Computed values

single F atom adsorbed on Al(100); r²SCAN+rVV10; distance to the closest Al atom at the transition state for the easiest surface hop 1.70 Å; perpendicular height at the transition state for the most favourable hop, referenced to the clean surface's highest atom 1.54 Å; absolute Hirshfeld spin moment of the adatom at the saddle point of the easiest hop 0.00 μB